DFT results

Within DFT-PBEsol, M'-type yttrium tantalate (biaxial ε_∥ = -3.6%, (001) plane) is found to have a maximum first-shell bond length around yttrium of 2.357 Å and a (001) out-of-plane strain of 2.613 %. β-yttrium disilicate in C2/m ([010] axis strained uniaxially by +0.5%) was studied in DFT-PBE, where its maximum first-shell bond length around yttrium equals 2.332 Å and its mean transverse strain ε_trans equals -0.161 %.